DFT results

Formula & Space group & System & Functional & Remark & Result \\
\hline
AgGaTe$_{2}$ & P$\bar{4}$m2, No. 115 & electrons as charge carriers & HSE06 + spin-orbit coupling & - & Seebeck coefficient at 900 K (doping 1e+18 per cm³) -217 μV/K; Seebeck coefficient at 900 K (doping 1e+19 per cm³) -256 μV/K; Seebeck coefficient at 900 K (doping 1e+20 per cm³) -140 μV/K \\
Li(NH$_{3}$)B$_{3}$H$_{8}$ & Cc, No. 9 & electrons as charge carriers & HSE06 + spin-orbit coupling & - & Seebeck coefficient at 900 K (doping 1e+18 per cm³) -729 μV/K; Seebeck coefficient at 900 K (doping 1e+19 per cm³) -531 μV/K; Seebeck coefficient at 900 K (doping 1e+20 per cm³) -334 μV/K; Seebeck coefficient at 900 K (doping 1e+21 per cm³) -145 μV/K \\
Sr2CaBN3 & P4/mmm & electrons & r²SCAN + spin-orbit coupling & - & Seebeck coefficient at 900 K (doping 1e+18 per cm³) -513 μV/K; Seebeck coefficient at 900 K (doping 1e+19 per cm³) -319 μV/K; Seebeck coefficient at 900 K (doping 1e+20 per cm³) -151 μV/K \\
TlIn3F10 & Pmma & holes & HSE06 + spin-orbit coupling & - & Seebeck coefficient at 900 K (doping 1e+18 per cm³) 787 μV/K; Seebeck coefficient at 900 K (doping 1e+19 per cm³) 589 μV/K; Seebeck coefficient at 900 K (doping 1e+20 per cm³) 390 μV/K; Seebeck coefficient at 900 K (doping 1e+21 per cm³) 189 μV/K \\
YF$_{3}$ & P$\bar{3}$c1, No. 165 & electrons as charge carriers & HSE06 + spin-orbit coupling & The electrons are so heavy that they may hop rather than move in bands, which the calculation assumes & Seebeck coefficient at 900 K (doping 1e+18 per cm³) -853 μV/K; Seebeck coefficient at 900 K (doping 1e+19 per cm³) -655 μV/K; Seebeck coefficient at 900 K (doping 1e+20 per cm³) -456 μV/K; Seebeck coefficient at 900 K (doping 1e+21 per cm³) -256 μV/K \\
Ag$_{3}$MoO$_{3}$F$_{3}$ & R3, No. 146 & electrons as charge carriers & r²SCAN + spin-orbit coupling & - & Seebeck coefficient at 900 K (doping 1e+18 per cm³) -708 μV/K; Seebeck coefficient at 900 K (doping 1e+19 per cm³) -510 μV/K; Seebeck coefficient at 900 K (doping 1e+20 per cm³) -312 μV/K; Seebeck coefficient at 900 K (doping 1e+21 per cm³) -118 μV/K \\
ramsdellite TiO$_{2}$ & Pnma, No. 62 & electrons as charge carriers & HSE06 + spin-orbit coupling & - & Seebeck coefficient at 900 K (doping 1e+18 per cm³) -832 μV/K; Seebeck coefficient at 900 K (doping 1e+19 per cm³) -634 μV/K; Seebeck coefficient at 900 K (doping 1e+20 per cm³) -436 μV/K; Seebeck coefficient at 900 K (doping 1e+21 per cm³) -242 μV/K \\
GeSb$_{2}$Se$_{4}$ & R$\bar{3}$m, No. 166 & electrons as charge carriers & HSE06 + spin-orbit coupling & - & Seebeck coefficient at 900 K (doping 1e+18 per cm³) -45 μV/K; Seebeck coefficient at 900 K (doping 1e+19 per cm³) -245 μV/K; Seebeck coefficient at 900 K (doping 1e+20 per cm³) -168 μV/K \\
monoclinic LiVO$_{3}$ & - & electrons as charge carriers & HSE06 + spin-orbit coupling & The electrons are so heavy that they may hop rather than move in bands, which the calculation assumes & Seebeck coefficient at 900 K (doping 1e+18 per cm³) -850 μV/K; Seebeck coefficient at 900 K (doping 1e+19 per cm³) -651 μV/K; Seebeck coefficient at 900 K (doping 1e+20 per cm³) -453 μV/K; Seebeck coefficient at 900 K (doping 1e+21 per cm³) -258 μV/K \\
Sr$_{2}$Bi & I4/mmm, No. 139 & hole transport & HSE06 + spin-orbit coupling & - & Seebeck coefficient at 900 K (doping 1e+18 per cm³) -26 μV/K; Seebeck coefficient at 900 K (doping 1e+19 per cm³) -25 μV/K; Seebeck coefficient at 900 K (doping 1e+20 per cm³) -13 μV/K; Seebeck coefficient at 900 K (doping 1e+21 per cm³) 49 μV/K \\
CaYCuSe$_{3}$ & Cmcm, No. 63 & hole transport & r²SCAN + spin-orbit coupling & - & Seebeck coefficient at 900 K (doping 1e+18 per cm³) 681 μV/K; Seebeck coefficient at 900 K (doping 1e+19 per cm³) 489 μV/K; Seebeck coefficient at 900 K (doping 1e+20 per cm³) 297 μV/K; Seebeck coefficient at 900 K (doping 1e+21 per cm³) 130 μV/K \\
AgPdRhO$_{4}$ & Imma, No. 74 & electrons as charge carriers & HSE06 + spin-orbit coupling & - & Seebeck coefficient at 900 K (doping 1e+18 per cm³) -689 μV/K; Seebeck coefficient at 900 K (doping 1e+19 per cm³) -534 μV/K; Seebeck coefficient at 900 K (doping 1e+20 per cm³) -342 μV/K; Seebeck coefficient at 900 K (doping 1e+21 per cm³) -168 μV/K \\
PtF$_{4}$ & Fdd2, No. 43 & hole transport & HSE06 + spin-orbit coupling & The holes are so heavy that they may hop rather than move in bands, which the calculation assumes & Seebeck coefficient at 900 K (doping 1e+18 per cm³) 873 μV/K; Seebeck coefficient at 900 K (doping 1e+19 per cm³) 675 μV/K; Seebeck coefficient at 900 K (doping 1e+20 per cm³) 476 μV/K; Seebeck coefficient at 900 K (doping 1e+21 per cm³) 277 μV/K \\
CaZn(AsO4)(OH) & P212121 & holes & r²SCAN + spin-orbit coupling & - & Seebeck coefficient at 900 K (doping 1e+18 per cm³) 779 μV/K; Seebeck coefficient at 900 K (doping 1e+19 per cm³) 581 μV/K; Seebeck coefficient at 900 K (doping 1e+20 per cm³) 382 μV/K; Seebeck coefficient at 900 K (doping 1e+21 per cm³) 180 μV/K \\
Ca$_{2}$Ga$_{2}$SiO$_{6}$(OH)$_{2}$ & I$\bar{4}$2m, No. 121 & hole transport & r²SCAN + spin-orbit coupling & The holes are so heavy that they may hop rather than move in bands, which the calculation assumes & Seebeck coefficient at 900 K (doping 1e+18 per cm³) 854 μV/K; Seebeck coefficient at 900 K (doping 1e+19 per cm³) 655 μV/K; Seebeck coefficient at 900 K (doping 1e+20 per cm³) 457 μV/K; Seebeck coefficient at 900 K (doping 1e+21 per cm³) 257 μV/K \\
K2Pt(IO3)6 & R-3 & holes & r²SCAN + spin-orbit coupling & The holes are so heavy that they may hop rather than move in bands, which the calculation assumes & Seebeck coefficient at 900 K (doping 1e+18 per cm³) 740 μV/K; Seebeck coefficient at 900 K (doping 1e+19 per cm³) 542 μV/K; Seebeck coefficient at 900 K (doping 1e+20 per cm³) 342 μV/K; Seebeck coefficient at 900 K (doping 1e+21 per cm³) 133 μV/K \\
ordered Ba$_{0.5}$Sr$_{0.5}$HfO$_{3}$ & I$\bar{4}$2m, No. 121 & hole transport & r²SCAN + spin-orbit coupling & - & Seebeck coefficient at 900 K (doping 1e+18 per cm³) 866 μV/K; Seebeck coefficient at 900 K (doping 1e+19 per cm³) 668 μV/K; Seebeck coefficient at 900 K (doping 1e+20 per cm³) 469 μV/K; Seebeck coefficient at 900 K (doping 1e+21 per cm³) 272 μV/K \\
Cd$_{2}$OS & Cmc2$_{1}$, No. 36 & hole transport & r²SCAN + spin-orbit coupling & The undoped crystal's own electrons and holes change the coefficient by 10 μV/K or more up to 10¹⁸ per cm³ at 600 K and up to 10¹⁹ at 900 K, and the second set's often at heavier doping and lower temperature too. Those values, of which some even have their sign reversed, hang on the gap, and on giving electrons and holes the same relaxation time. r2SCAN usually makes a gap too narrow. HSE06 gives these bands a gap of 1.06 eV & Seebeck coefficient at 900 K (doping 1e+18 per cm³) -102 μV/K; Seebeck coefficient at 900 K (doping 1e+19 per cm³) 289 μV/K; Seebeck coefficient at 900 K (doping 1e+20 per cm³) 341 μV/K; Seebeck coefficient at 900 K (doping 1e+21 per cm³) 150 μV/K \\
Ca$_{2}$GaGeP & P2$_{1}$/m, No. 11 & electrons as charge carriers & r²SCAN + spin-orbit coupling & The undoped crystal's own electrons and holes change the coefficient by 10 μV/K or more up to 10¹⁹ per cm³ at 300 K, up to 10²⁰ at 600 K and up to 10²⁰ at 900 K, and the second set's often at heavier doping and lower temperature too. Those values, of which some even have their sign reversed, hang on the gap, and on giving electrons and holes the same relaxation time. r2SCAN usually makes a gap too narrow. HSE06 gives these bands a gap of 0.34 eV & Seebeck coefficient at 900 K (doping 1e+18 per cm³) 35 μV/K; Seebeck coefficient at 900 K (doping 1e+19 per cm³) 23 μV/K; Seebeck coefficient at 900 K (doping 1e+20 per cm³) -93 μV/K; Seebeck coefficient at 900 K (doping 1e+21 per cm³) -115 μV/K \\
Cd4TeSe2S & I-42m & electrons & r²SCAN + spin-orbit coupling & - & Seebeck coefficient at 900 K (doping 1e+18 per cm³) -361 μV/K; Seebeck coefficient at 900 K (doping 1e+19 per cm³) -180 μV/K; Seebeck coefficient at 900 K (doping 1e+20 per cm³) -63 μV/K \\
orthorhombic GeS2 & Fdd2 & electrons & HSE06 + spin-orbit coupling & - & Seebeck coefficient at 900 K (doping 1e+18 per cm³) -742 μV/K; Seebeck coefficient at 900 K (doping 1e+19 per cm³) -544 μV/K; Seebeck coefficient at 900 K (doping 1e+20 per cm³) -346 μV/K; Seebeck coefficient at 900 K (doping 1e+21 per cm³) -156 μV/K \\
CuRhO$_{2}$ & P6$_{3}$/mmc, No. 194 & hole transport & r²SCAN + spin-orbit coupling & The undoped crystal's own electrons and holes change the coefficient by 10 μV/K or more up to 10¹⁹ per cm³ at 900 K, and the second set's often at heavier doping and lower temperature too. Those values, of which some even have their sign reversed, hang on the gap, and on giving electrons and holes the same relaxation time. r2SCAN usually makes a gap too narrow. HSE06 gives these bands a gap of 2.25 eV & Seebeck coefficient at 900 K (doping 1e+18 per cm³) -233 μV/K; Seebeck coefficient at 900 K (doping 1e+19 per cm³) 527 μV/K; Seebeck coefficient at 900 K (doping 1e+20 per cm³) 434 μV/K; Seebeck coefficient at 900 K (doping 1e+21 per cm³) 241 μV/K \\
PbLa$_{3}$VO$_{8}$ & Cmcm, No. 63 & electrons as charge carriers & r²SCAN + spin-orbit coupling & - & Seebeck coefficient at 900 K (doping 1e+18 per cm³) -802 μV/K; Seebeck coefficient at 900 K (doping 1e+19 per cm³) -604 μV/K; Seebeck coefficient at 900 K (doping 1e+20 per cm³) -405 μV/K; Seebeck coefficient at 900 K (doping 1e+21 per cm³) -203 μV/K \\
CaVSbO$_{6}$ & P$\bar{3}$1c, No. 163 & hole transport & r²SCAN + spin-orbit coupling & - & Seebeck coefficient at 900 K (doping 1e+18 per cm³) 883 μV/K; Seebeck coefficient at 900 K (doping 1e+19 per cm³) 685 μV/K; Seebeck coefficient at 900 K (doping 1e+20 per cm³) 487 μV/K; Seebeck coefficient at 900 K (doping 1e+21 per cm³) 288 μV/K \\